Computed values

wet-etch step in which HBr in water breaks the Mo-O bond of the MoO₃ cluster model MoO₂(OH)-OMoO₂OH, 3 extra explicit H2O, [preassociated etchant] = 1 M, via initial coordination of the entering group to the metal; r2SCAN-D4/SMD//B3LYP-D4 (remark: this method missed its lab check; includes the metal's uptake of water; the metal may hold too few waters; forms with a further bridge, which can be much lower, were left out); Gibbs free energy of the intermediate (bond intact, new non-water ligand on the metal) relative to the separated reactants at 25 °C -2.5 kJ mol⁻¹; relative Gibbs energy of the post-reaction complex (25 °C, separated reactants as zero) 18.7 kJ mol⁻¹
Ga–P bond oxidation in Ga(OH)₂(H₂O)-PH₂ (GaP cluster model) by aqueous Br₂, 1 M etchant, +3 explicit H2O, multi-step oxidation; ωB97M-V/SMD//B3LYP-D4 (remark: this method missed its lab check; includes the metal's uptake of water; the metal may hold too few waters); Gibbs energy of the intermediate relative to the separated reactants (with the bond whole and no new group other than water on the metal after the oxidant has split, 25 °C) -164.2 kJ/mol